First-principles data

LiIn5S4Se4 (P-42m), +1% uniaxial strain along [110] by DFT-PBEsol => calculated band-gap energy 1.04 eV
W2Ni (I4/mcm, tetragonal) by DFT-r2SCAN => calculated band-gap energy 0.00 eV
Gd2Zr2O7 (C2/m, monoclinic) by SOGGA => calculated band-gap energy 3.50 eV
Sc4TiCd5 (P4/mmm, tetragonal) by HISS => calculated band-gap energy 0.00 eV